Computed values

monoclinic HfO2 (P21/c), Sc on Hf's site next to interstitial F by r²SCAN (remark: the host may rearrange around Sc_Hf–F_i(-1); Sc_Hf–F_i can rearrange into a lower defect; the host may rearrange around F_i(0); F_i can rearrange into a lower defect) → binding energy (positive if they attract) (Sc_Hf(-1) + F_i(0) → Sc_Hf–F_i(-1)) 0.21 eV